Within HSE06, the (110) surface of BaCa4Zn (P4/mmm) (5.4 Å film) is found to have an electron work function of 2.6 eV. Within TM, a freestanding sheet of Ta₂S is found to have an electron work function of 3.8 eV. The (10-10) surface of RuCo3 (P-3m1) (11.1 Å film) was studied in mBEEF, where its electron work function equals 4.8 eV. Within MS-B86bl, ZrRuAl(101̄0) (P6̄2m) (8.4 Å film) is found to have an electron work function of 3.7 eV. Within HSE06, MgNiIn(100) (Pnma) (12.8 Å film) is found to have an electron work function of 4.0 eV. Within HSE06, Pd₂Cu₃Ga₈(010) (Cmmm) (18.4 Å film) (remark: doubtful) is found to have an electron work function of 4.4 eV. Within PBEsol, a film, in (101̄1) orientation, of Pd₇Ag₂ (about 11 Å thick ({311} on the underlying cubic axes)) is found to have an electron work function of 4.9 eV. La₂Zr₃Zn₂(112̄0) (R3m) (7.6 Å film) was studied in r²SCAN, where its electron work function equals 3.3 eV. The (100) surface of Ir3Co (I4/mmm) (3.7 Å film) was studied in r²SCAN, where its electron work function equals 5.3 eV. Within MS-PBEl, Ca₃PdGa₃Ge₂(101̄0) (P6̄2m) (6.0 Å film) is found to have an electron work function of 3.2 eV. Within r²SCAN, Pd₄Ag(110) (Immm) (9.0 Å film) is found to have an electron work function of 5.1 eV. Sn₂SSe₂Te(110) (Imm2) (10.9 Å film) was studied in PBEsol, where its electron work function equals 4.9 eV. Within r²SCAN, KAu₃Sn₃(010) (Pmmn) (11.5 Å film) is found to have an electron work function of 4.1 eV. NbPd₇(100) (I4/mmm) (5.9 Å film) was studied in HSE06, where its electron work function equals 4.7 eV. Zr₅NbC₅(100) (C2/m) (9.8 Å film) was studied in r²SCAN+SOC, where its electron work function equals 3.3 eV. WSi₂C₃(100) (I4̄m2) (9.3 Å film) was studied in PBEsol, where its electron work function equals 5.1 eV. A freestanding sheet of WMo₂ReSe₈ (Pm) (3 layers) was studied in optB86b-vdW, where its electron work function equals 4.0 eV. Within HSE06, NbAuAl(112̄0) (P6̄m2) (13.1 Å film) is found to have an electron work function of 4.7 eV. The (100) surface of Cu2In2Sb (C2/m) (17.2 Å film) was studied in TASK, where its electron work function equals 3.9 eV. Within HSE06, a film, in (100) orientation, of Rh₅Ge₃ (about 14 Å thick) is found to have an electron work function of 4.6 eV. Within HSE06, the (110) surface of W2MoCo3 (Pmm2) (6.4 Å film) is found to have an electron work function of 4.9 eV. L11 AuCu(112̄0) (12.7 Å film) was studied in PBEsol+D3(BJ), where its electron work function equals 4.8 eV. Within r²SCAN, a (100) film of Hf2In5 (about 10 Å thick, with Zn for the outermost In) is found to have an electron work function of 3.9 eV. When Ti (P63/mmc) is measured, the work function is 4.3 eV (approximate value). α-Ti(101̄1) (P6₃/mmc) (11.0 Å film) was studied in PBEsol, where its electron work function equals 4.1 eV.